DFT results

According to SevenNet-l3i5 (machine-learned potential), Fe₂CuPdN (P4/mmm, no. 123) (remark: doubtful: the cell and its end members may not have kept one structure) has an E_mix (ref. Cu₃PdN and Fe₃PdN, both Pm3̄m) of 0.192 meV/atom.